Simulation summary

potassium difluorophosphate in No. 81 by HSE06 → calculated smallest valence-to-conduction band separation at the same k-point 7.33 eV
Fe3P4Se2 in No. 14 by HSE06 → calculated smallest valence-to-conduction band separation at the same k-point 1.91 eV
orthorhombic zinc silicon nitride in No. 33 by HSE06 → calculated smallest valence-to-conduction band separation at the same k-point 5.17 eV
strontium metavanadate in No. 31 by HSE06 → calculated smallest valence-to-conduction band separation at the same k-point 4.55 eV